{"formula": "AuMgSb", "sg": "F-43m, cubic", "case": "(001) plane strained biaxially by -2%", "xc": "r²SCAN", "crystallographic density Dx [g/cm3]": 8.528, "mean NN distance [Å]": 2.790, "minimum first-shell distance around Au [Å]": 2.790, "longest Au bond length in the first coordination shell [Å]": 2.790, "strain component in the direction normal to (001) [%]": 2.592}